First-principles data

| compound | space group | system | method | remark | result | expt. |
|---|---|---|---|---|---|---|
| La$_5$O$_{13}$Si$_3$(10$\bar{1}$0) surface | P6$_3$/m, no. 176 | - | r²SCAN | - | ionization potential 4.1 eV | - |
| CdKSb | P4/nmm, no. 129 | - | r2SCAN with the gap of HSE06, with independent particles | - | k (film, λ = 365 nm) 1.94; n (film, λ = 365 nm) 2.99 | - |
| LaSnF7 | P21/c | - | Boltzmann equation in the hybrid HSE06 | - | HSE06 BTE fraction of phonon thermal conductivity arising from intermode tunneling at 300 K 23.21 %; lattice thermal conductivity anisotropy ratio κ$_{max}$/κ$_{min}$ at 300 K (BTE, HSE06) 1.17; HSE06-BTE phonon thermal conductivity at 300 K, minimised over all directions 1.61 W/(m·K); mean relative phonon linewidth at 300 K (BTE, HSE06) 3.58 %; directionally averaged HSE06 κ$_L$ at 300 K 1.78 W/(m·K) | - |
| Au$_2$Cd$_3$(110) surface | I4/mmm, no. 139 | - | r²SCAN | - | γ$_{surf}$ 0.5 J/m2 | - |
| Si$_3$Ti$_2$ | Fmmm, no. 69 | - | r²SCAN | - | energy width of the hyperbolic regime 0.00 eV; chroma C* 3; L* 75; colour coordinate a* 1; CIE 1976 colour parameter b* 3; smallest eigenvalue of the plasma frequency tensor 2.24 eV | - |
| O$_7$Si$_2$V$_2$ | P$\bar{1}$, no. 2 | - | Boltzmann equation in r2SCAN | - | wave-like tunneling fraction of the lattice thermal conductivity at 300 K from the Boltzmann transport equation with r2SCAN 5.99 %; mean fractional phonon linewidth ⟨Γ/ω⟩ at T = 300 K from r²SCAN 2.2 % | - |
| AsNa | P2$_1$2$_1$2$_1$, no. 19 | - | perturbation theory (r2SCAN) | - | electronic dielectric constant supplied to AMSET 8.4 | - |
| Zn2TiO4 | P4322 | - | r²SCAN | - | theoretical minimum direct band gap 2.80 eV | Zn2TiO4 (cubic inverse spinel, Fd-3m): optical gap 3.44 eV (direct Tauc plot, phase assigned within multiphase powder, diffuse reflectance Tauc plot) |
| HfO$_4$Sr$_2$ | P4$_2$/ncm, no. 138 | - | PBE0 | - | theoretical minimum direct band gap 6.23 eV; theoretical band gap with SOC 6.16 eV; crystallographic density D$_x$ 6.51 g/cm3; energy relative to competing phases 8 meV atom⁻¹ | - |
| AlHf$_2$Nb | P4/mmm, no. 123 | - | r²SCAN | - | average volume per atom 19 Å^3/atom | - |
| tetragonal tungsten bronze Nb$_5$O$_{15}$Sr$_3$ | - | - | r²SCAN | - | heat of formation -3.1 eV per atom | - |
| monoclinic dilithium carbonate | - | - | r²SCAN | - | crystallographic density D$_x$ 2.12 g/cm3; energy relative to competing phases -230 meV atom⁻¹; E$_{coh}$ per atom 5.24 eV per atom | density 2.11 g/cm³ (273 K) |
| Zn2SiO4 | I-42d | - | r²SCAN | without LO-TO splitting | top zone-centre optical mode 926 cm⁻¹ | - |
| PtTa | Pmma, no. 51 | - | GGA-PBEsol | - | net spin moment 0.0 μ_B/atom | - |
| B$_3$CoMo$_3$ | Cmcm, no. 63 | - | r²SCAN | - | net spin moment 0.0 μ_B/atom | - |
| SrTb2Se4 | Pnma | (100) surface | r²SCAN | 4f levels left out | ionization potential 5.1 eV | - |
| MoN$_4$Zn$_3$ | Pmn2$_1$, no. 31 | - | HSE | - | a-axis lattice thermal conductivity at 300 K (BTE, HSE06) 29.17 W/(m·K); lattice thermal conductivity along the b axis at 300 K from the Boltzmann transport equation with HSE06 27.84 W/(m·K); c-axis lattice thermal conductivity at 300 K from the Boltzmann transport equation with HSE06 34.08 W/(m·K); phonon mean free path at 50% cumulative lattice thermal conductivity at 300 K (BTE, HSE06) 240.1 nm; mean phonon thermal conductivity κ$_{ph}$ at 300 K for isotopically pure material (Boltzmann transport, HSE06) 32.11 W/(m·K); relative weight of the four-phonon channel in the scattering of phonons that carry heat, from HSE06-based Boltzmann transport at 300 K 5.9 % | - |
| BrCa$_2$FeO$_3$ | P4/nmm, no. 129 | - | r²SCAN | - | heat of formation -2.5 eV per atom | - |
| chalcopyrite MgP$_2$Sn | - | temperature: 900, bands: hse06, carriers: electrons, doping: 19 | perturbation theory (r2SCAN) | - | electronic dielectric constant supplied to AMSET 8.1 | - |
| BaPdS$_2$ | Cmcm, no. 63 | wavelength: 430, thickness: 400, diameter: 20, bias: 0.8, gap: G0W0, bands: semilocal | G0W0 from r2SCAN, with r2SCAN's spin-orbit correction | - | theoretical bandgap of the photodiode absorber 1.17 eV | - |
| Bi$_2$Se$_2$Te(100) surface | Pnma, no. 62 | - | r2SCAN+rVV10 | - | ionization potential 5.5 eV | - |
| RhRuSc$_2$ | Fm$\bar{3}$m, no. 225 | - | G0W0 from r2SCAN | - | G0W0 quasiparticle lifetime of electrons 2 eV above the Fermi level 13.9 fs; electron λ$_{inel}$ (2 eV, G₀W₀) 5.9 nm; electron λ$_{inel}$ (5 eV, G₀W₀) 0.8 nm; τ$_h$ at 2 eV (G₀W₀) 7.5 fs; inelastic mean free path (IMFP) of 2 eV holes from G₀W₀ 2.0 nm | - |
| Ni$_4$PtU | F$\bar{4}$3m, no. 216 | - | r²SCAN | - | incompressibility 202 GPa | - |
| Ca$_3$O$_7$Sn$_2$ | Cmc2$_1$, no. 36 | - | Boltzmann equation in r2SCAN | - | wave-like tunneling fraction of the lattice thermal conductivity at 300 K from the Boltzmann transport equation with r2SCAN 13.46 %; ratio of κ$_L$ in the most conductive direction to that in the least conductive at 300 K (Boltzmann transport, r²SCAN) 1.29; lowest principal lattice thermal conductivity at 300 K from the phonon Boltzmann equation with r2SCAN force constants 4.11 W/(m·K); mean fractional phonon linewidth ⟨Γ/ω⟩ at T = 300 K from r²SCAN 2.0 %; orientationally averaged κ$_{lat}$ at 300 K from r2SCAN 4.76 W/(m·K) | - |